formula, symmetry, case, functional, remark, result
Ir3Zn, P-6m2, -, DFT-r2SCAN, without LO-TO splitting, highest phonon wavenumber at q = 0 (without LO–TO splitting) 238 cm^-1
Co4Al3Ge, P4/mmm, "-3% biaxial strain in (001), no Poisson relaxation", MACE-MPA-0 (machine-learned potential), -, energy relative to the unstrained structure 31.70 meV/atom; mean in-plane stress (negative in compression) -15.71 GPa
Zr2N, P-3m1, -, DFT-HSE06, doubtful: it includes the strain energy of another functional's geometry, total energy with respect to the P42/mnm structure 44.05 meV/atom
Ag2GaBSSe3, P1, biaxially strained by +1% in the (001) plane, DFT-PBEsol, -, lowest Γ-point phonon frequency excluding acoustic modes (imaginary reported as negative) 36.16 cm^-1
MgYZn2Ga, I-4m2, -, DFT-PBEsol, -, bulk modulus K 73 GPa
AlAsSiSe, P3m1, -1% uniaxial strain parallel to [11-20], DFT (LDA), -, energy relative to the unstrained structure 0.764 meV/atom; applied uniaxial stress (σ > 0 for tension) -1.053 GPa
InGaSeTe, P3m1, biaxially strained by -1% in the (0001) plane, r2SCAN+D4+SOC, -, cell volume per atom 30 Å³/atom
MgNdCo2P2, P-3m1, -, PBEsol+SOC, -, DOS within ~0.2 eV of EF 1.059 states/eV per atom; maximum atom-resolved spin moment 2.942 Bohr magnetons; maximum absolute site-resolved orbital moment m_orb 2.012 Bohr magnetons
HfPt2B2, I4/mmm, -, DFT-r2SCAN, -, DOS within ~0.2 eV of EF 0.309 states/eV per atom
AlB2P2As, Imm2, at 2.5 GPa, PBEsol+D3, -, calculated band gap 0.2 eV
CaSnS3, Pnma, -, DFT-r2SCAN, -, E_form -1.2 eV per atom
CdPbSSe, P-6m2, -, r2SCAN+rVV10, without LO-TO splitting, highest phonon wavenumber at q = 0 (without LO–TO splitting) 243 cm^-1
Zr4SiGe, I422, -, DFT (LDA), -, DOS within ~0.4 eV of EF 0.564 states/eV per atom; enthalpy of mixing ΔH_mix from the I4/mcm end members Zr2Si and Zr2Ge 3.007 meV/atom
stannite-type Cu2HgSnSe4, -, -, DFT-HSE06, -, E_form -0.4 eV per atom
MgZn5O6, P-3m1, under an applied pressure of 3 GPa, AM05+U, -, cell volume per atom 9 Å³/atom
KRb3Ge2As4, Cm, -, DFT-HSE06, -, E_form -0.5 eV per atom